DFT-r2SCAN gives SrPtO₃ [Pbca] (face: (2 0 3)) an area-weighted mean surface energy from the Wulff construction of 0.78 J/m2, a proportion of the equilibrium particle surface occupied by the dominant facet type of 48 %, a degree of flatness of the equilibrium particle shape of 1.11, a particle elongation (Gibbs–Wulff construction) of 3.23, an ECS sphericity of 0.78 and an E_f of a 5 nm nanoparticle of -1.604 eV/atom. DFT-r2SCAN gives TiAl₂Si [Pmma] a B_0 of 112 GPa. DFT-r2SCAN predicts that LiSi₂BO₆ [C2] has a net spin moment of 0.00 μB per atom. r2SCAN+rVV10 gives the (001) surface of Lu2Ta2W3Re2 [I4/mmm] a γ_surf of 0.96 J/m2. r2SCAN+rVV10 predicts that HgZn₂Be₂S₅ [P2/c] has an E_f of -0.87 eV/atom. DFT-r2SCAN predicts that NaAgAl₂(CO₃)₂(OH)₄ [C2/m] has a mass density of 3.13 g/cm3, an energy above the lowest-energy combination of other phases of 1 meV per atom and an atomisation energy per atom of 5.00 eV/atom. DFT-r2SCAN gives Pb₄Hf₉N₆ [R3̄m] a mass density of 13.41 g/cm3, an energy above the lowest-energy combination of other phases of 93 meV per atom, an atomisation energy per atom of 6.30 eV/atom and a density of states at the Fermi level of 0.34 per eV per atom. DFT-r2SCAN gives SnMoO₃ [R3̄] a largest site-resolved magnetic moment of 0.65 μB, a μ_0M of 0.00 T, an absolute spin polarisation at the Fermi level of 0.00 % and a magnetic energy difference ΔE = E_other − E_FM (lowest-energy other order) of -13 meV per magnetic atom. the study of adsorption in BEEF-vdW (on RPBE's structures) predicts that the (100) surface of NaCu4Cd2Ga5 [P4/mbm] (slab: large) has a BEEF-vdW ensemble uncertainty in the H adsorption energy of 0.07 eV. r2SCAN+rVV10 gives SbAsO₃ [Cc] a net spin moment of 0.00 μB per atom. DFT-PBEsol predicts that TbFeSi [P4/nmm] (compare: mixture) (remark: 4f levels left out) has a GGA-PBEsol atomic volume of 17.19 Å3/atom and a PBEsol formation energy of -0.690 eV/atom. DFT-r2SCAN predicts that Pt₂TlIn [Pmmn] has a rigidity modulus of 31 GPa and a Young's modulus of elasticity of 85 GPa.